First-principles data

HfZrCrN3 (C2, monoclinic) by r2SCAN meta-GGA → volume 11 Å³ per atom